First-principles data

SnRuCoSc in No. 216 was studied in r2SCAN, where its elastic constant (C11) equals 251 GPa, its elastic constant (C12) equals 88.4 GPa and its elastic constant (C44) equals 98.6 GPa.
La2Pd3InAl4 in P-4m2 was studied in r2SCAN, where its field gradient Vzz (La) equals 6.74 ×10²¹ V/m², its field gradient's asymmetry (La) equals 0.36, its quadrupole coupling size (La) equals 33.6 MHz, its highest NQR line (La) equals 7.10 MHz, its field gradient Vzz (In) equals -10.3 ×10²¹ V/m² and its field gradient's asymmetry (In) equals 0.00.
SnInAg in No. 46 was studied in r2SCAN, where its width of hyperbolic range equals 0.00 eV and its mean interband ε2 from 800 to 2500 nm equals 72.
TmMn6Sn6 in P6/mmm was studied in r2SCAN, where its largest spin moment within a sphere without 4f moments equals 3.62 μB and its best other order less best altermagnet equals -86 meV per magnetic atom.
Rb8Ru3O8 in C2/m was studied in r2SCAN+rVV10, where its computed whole band gap of the insulating spin equals 0.81 eV.
C₁₂H₆Li₂O₄ in No. 14 was studied in r2SCAN+rVV10, where its nearest neighbours (H–C) equals 1.08 Å, its nearest neighbours (C–O) equals 1.26 Å, its nearest neighbours (C–C) equals 1.37 Å and its nearest neighbours (Li–O) equals 1.94 Å.
In3SnSe4 in I4/mmm was studied in r2SCAN+rVV10, where its unscreened plasma energy of free electrons equals 4.83 eV, its least unscreened plasma energy over polarisations equals 4.61 eV, its lowest plasmon equals 7.25 eV, its sunlight absorbed by an opaque piece equals 48 %, its daylight through a 10 nm film equals 45 % and its width of hyperbolic range equals 0.00 eV.
CsCl-type MgO was studied in r2SCAN, where its energy above hull equals 810 meV/atom, its cohesive energy equals 4.44 eV/atom and its density equals 3.71 g/cm³. Experimentally, MgO (phase not stated) has a cohesive energy of 5.2 eV per atom (atomization enthalpy at 298 K, from measured heats, thermochemical cycle). Experimentally, MgO (rock salt, Fm-3m) has a density of 3.584 g/cm³ (298 K, X-ray density).